Computed values

MnCo2Al, (110) slab, ≈10 Å thick, Al → Si substitution at the outermost Al sites | DFT-HSE06 | net spin moment: 1.46 μB/atom